Simulation summary

AlAu5Cd (P4/mmm); r²SCAN+SOC; V/N: 18.0 Å^3/atom